Si at the coincidence interface of Ru(0001) with N-terminated TiN(111), substituting on the most open Ru site, one solute atom per 1.01 nm², matched at 16:13 surface cells, rotated by 13.9°, TiN strained by 0.3% and 0.3%
functional: r²SCAN
remark: not checked against measurements; an idealized interface, with no sites tried inside the TiN
segregation energy from substitutional solution in bulk ruthenium (negative when the solute is bound): -0.10 eV

Co at the symmetric [1-210] tilt grain boundary with (10-13) boundary plane in hcp Ru, substituting for Ru 3.6 Å from the boundary plane, one solute atom per 0.67 nm²
functional: r²SCAN
remark: this method missed its lab check
segregation energy from substitutional solution in bulk ruthenium (negative when the solute is bound): -0.01 eV

silicon at the coincidence-lattice interface between Ru(0001) and the O-terminated (0001) face of α-quartz SiO₂, substituting on the most compressed Ru site, one solute atom per 0.82 nm², matched at 13:4 surface cells, rotated by 13.9°, SiO2 strained by -0.9% and -0.9%
functional: r²SCAN
remark: not checked against measurements; an idealized interface, with no sites tried inside the SiO2; a lower, rearranged form isn't counted
segregation energy from substitutional solution in bulk ruthenium (negative when the solute is bound): -1.26 eV

Cl-segregated Ru(0001)/3C-SiC(111) coincidence interface, Si-terminated, substituting on the most compressed Ru site, one solute atom per 0.76 nm², matched at 4:3 surface cells, rotated by 30°, SiC strained by 1.4% and 1.4%
functional: r²SCAN
remark: not checked against measurements; an idealized interface, with no sites tried inside the SiC
segregation energy from substitutional solution in bulk ruthenium (negative when the solute is bound): -0.21 eV

Co at the coincidence interface of Ru(0001) with Ta-terminated WC-type TaN(0001), one solute atom per 1.01 nm², matched at 16:13 surface cells, rotated by 13.9°, TaN strained by 2.2% and 2.2%
functional: RPBE
remark: not checked against measurements; an idealized interface, with no sites tried inside the TaN
ΔE_seg for the most stable segregation site, bulk Ru substitutional reference (negative = attractive): -0.49 eV